First-principles data

Formula; Symmetry; Case; Method; Theoretical band gap [eV]
Pd8Au3; C2/m; -; r²SCAN; 0.00
CdHg5S3Se3; #8; -; HSE06; 0.28
Y3Au2Al; #123; -; HSE12+SOC; 0.00
MgGa2Se2Te2; #5; -; LDA; 1.43
Ba2AuSb; -; (110) film, about 12 Å thick (on the ordered crystal's own axes), with Bi for the outermost Sb; HSE06; 0.68
Sn2HfF8; #12; 2D slab, 1-layer-thick film; HSE06; 5.90
(11-20)-oriented Li4CaSb2 surface; #166; 9.3 Å slab; HISS+SOC; 1.67
(10-10)-oriented Hf6GeAs2 surface; #189; 12.4 Å slab; HSE06; 0.00